{"compound": "Ga6P3As2Sb", "space_group": "Pmm2", "method": "r2SCAN", "calculated widest gap near the Fermi level [eV]": 0.988, "calculated gap between filled and empty levels [eV]": 0.988}
{"compound": "InNa4Br5", "space_group": "I4/m, No. 87", "system": "(100) surface, 19.2-Å-thick slab", "method": "r2SCAN", "calculated band gap [eV]": 2.64}
{"compound": "Sb10Se3", "space_group": "R-3m", "system": "neutral Se vacancy (3-fold site), 52-atom cell, Sb-rich", "method": "r2SCAN+D3(BJ)-ATM", "remark": "doubtful: it includes the strain energy of another functional's geometry", "defect formation energy [eV]": 1.47}
{"compound": "Nb5Si3", "space_group": "P63/mcm, No. 193", "system": "Si-site Bi, 16.7% Bi substitution", "method": "BLYP", "remark": "doubtful: the average over energy may be far from the value at the Fermi level itself, and can even change the other way", "density of states within about 0.4 eV of the Fermi level [states/eV per atom]": 0.603}
{"compound": "Zn3MgSi2O8", "space_group": "Imm2, No. 44", "system": "neutral Si on the Zn site (4-fold site), cell size N_atoms = 28", "method": "HSE06", "mean outward shift of the defect site's first shell of neighbours [Å]": -0.010, "largest shift of a host atom [Å]": 0.296}
{"compound": "AgRhMg4", "space_group": "P4/mmm, No. 123", "system": "Ag-site Zn, 1 out of 4", "method": "SCAN", "remark": "doubtful: it includes the strain energy of another functional's geometry", "substitution energy [eV]": 0.41}
{"compound": "AlMn3Cr2", "space_group": "P4/mmm, No. 123", "method": "MACE-MPA-0 (machine-learned potential)", "bulk modulus [GPa]": 150}
{"compound": "TeBr4", "space_group": "C2/c, No. 15", "system": "neutral He in an interstitial position, Te-rich limit, 30-atom supercell", "method": "r2SCAN+rVV10", "remark": "doubtful: it includes the strain energy of another functional's geometry", "defect formation energy [eV]": 0.24}
{"compound": "PtIr3Y2Si4", "space_group": "C222, No. 21", "system": "Si-site As (site 3 of 3), 1 out of 12", "method": "HSE06", "density of states within about 0.4 eV of the Fermi level [states/eV per atom]": 0.319}
{"compound": "AlAu5Pd6", "space_group": "Immm, No. 71", "system": "(001) surface, 18.7-Å-thick slab", "method": "MACE-MPA-0 (machine-learned potential)", "surface energy [J/m2]": 1.07}
{"compound": "Sn2Sc6O", "space_group": "P-3m1, No. 164", "system": "(0001) surface, 20.4-Å-thick slab", "method": "HISS", "remark": "doubtful: it includes the strain energy of another functional's geometry", "surface energy [J/m2]": 1.22}
{"compound": "Pt3SnSSe7", "space_group": "P3m1, No. 156", "system": "neutral vacant Se site (site 4 of 7), cell size N_atoms = 36", "method": "r2SCAN", "density of states within about 0.4 eV of the Fermi level [states/eV per atom]": 0.193}
{"compound": "FeCrRe8Si6", "space_group": "I-42m, No. 121", "method": "MACE-MPA-0 (machine-learned potential)", "transverse speed of sound in a polycrystal [km/s]": 2.771, "elastic Debye temperature [K]": 393.8}
{"compound": "MoW3S4Te4", "system": "freestanding sheet", "method": "r2SCAN", "calculated widest gap near the Fermi level [eV]": 1.375, "calculated gap between filled and empty levels [eV]": 1.375}
{"compound": "hexagonal LiO", "system": "Li-site Pb (site 1 of 2), 1 out of 36", "method": "PBEsol", "substitution energy [eV]": 5.18}
{"compound": "BiSnInMg", "space_group": "P4mm, No. 99", "system": "(110) surface, 9.7-Å-thick slab", "method": "r2SCAN", "mean distance to the nearest neighbour [Å]": 3.072, "distance between the film's outermost nuclei [Å]": 7.608, "shortest distance between two atoms [Å]": 2.912}